Simulation summary

compound & theory & remark & nearest-neighbour distance to Cu at the foot of the step [Å] & q_Bader at the step foot [e] & absolute Hirshfeld spin magnetic moment at the base of the step [μB] \\
\hline
single Rh adatom at a densely packed step edge of Cu(100) & r2SCAN+rVV10 & the adatom is metastable, as it's lower once it enters or rearranges the surface & 2.44 & -0.31 & 0.00 \\